BaAu2SnTe4 (No. 23) / WC / volume per atom 32.8 Å3/atom
ScNi2Si2 (I4/mmm) / vdW-DF-C09 / volume per atom 13.7 Å3/atom